Computed values

1. CuHgBeInTe4 in I-4, tetragonal, interstitial hydrogen: the study of a defect (r2SCAN, against HSE06's band edges) defect formation energy at mid-gap under the most favorable growth conditions 1.87 eV